First-principles data

formula; symmetry; case; functional; remark; result
IGZO (InGaZnO4); P2/m; Mg_{Zn}–Sn_{Ga}, Ga and Zn ordered in rows, charge +1, atom: O with 1 Ga at 1.91 Å, 1 Mg at 1.99 Å, 1 Sn at 1.99 Å and 1 Zn at 2.41 Å, 2.0 Å from the defect; r²SCAN ΔSCF; such values missed their lab check; "O 1s XPS chemical shift vs. the equivalent site in the defect-free crystal 0.70 eV; ΔE_B(O 1s) relative to the perfect-crystal O site average 0.96 eV; initial-state component of the oxygen 1s XPS chemical shift, referenced to the same crystallographic site in the defect-free host 0.60 eV; screening contribution to the O 1s binding-energy shift with respect to the corresponding site in the pristine crystal 0.10 eV"
quartz (silica); P3221; Zr_{Si}–V_{O}, charge 0, atom: O with 1 Si at 1.61 Å and 1 Zr at 1.92 Å, 1.9 Å from the defect; PBEsol ΔSCF on r²SCAN geometries; such values missed their lab check; O 1s core-level shift relative to the perfect crystal -0.81 eV